Calculated properties

## akimotoite (MgSiO3)
r²SCAN results
bulk elastic modulus: 212 GPa
lab value: bulk modulus = 210 GPa (ilmenite, 298 K, adiabatic)

## Tl2MnCl5 (P4/mmm, no. 123)
r²SCAN+U results
E_form: -1.2 eV per atom

## Chevrel phase LiMo6Se8 (R-3)
r²SCAN results
remark: the magnetic order is undecided
largest local moment: 0.05 μB
magnetic polarization J: 0.02 T
magnitude of the spin polarization at the Fermi level: 10 %
E(lowest non-FM order) − E(FM): 0.0 meV per magnetic atom

## CsAgSe (P4/nmm, no. 129)
r²SCAN results
cell volume per atom: 31 A^3/atom

## RbCrHfF7 (Amm2, no. 38)
r²SCAN+U results
E_form: -3.5 eV per atom

## Fe3F8 (Amm2)
r²SCAN+U results
ρ: 3.39 g/cm3
ΔE vs. competing phases: 55 meV atom⁻¹
DOS at the Fermi level: 0.17 per eV per atom

## TlFeCl3 (Cmmm, no. 65)
r²SCAN+U+rVV10 results
cell volume per atom: 24 A^3/atom

## Cs2AgMnS4 (I-4, no. 82)
PBE results
ρ: 3.80 g/cm3
ΔE vs. competing phases: 64 meV atom⁻¹
atomisation energy per atom: 3.23 eV per atom

## BaHgO2 (R-3m, no. 166)
HSEsol results
calculated minimum direct energy gap: 3.89 eV
ρ: 6.65 g/cm3
ΔE vs. competing phases: -182 meV atom⁻¹

## Br2·H2O (C2/c)
r²SCAN+rVV10 results
E_form: -0.6 eV per atom

## Lu3Zn2Ga3WO14 (P321)
r²SCAN results
cell volume per atom: 12 A^3/atom

## N2S3Cl (P-1, no. 2)
HSE06 results
calculated electronic band gap: 1.7 eV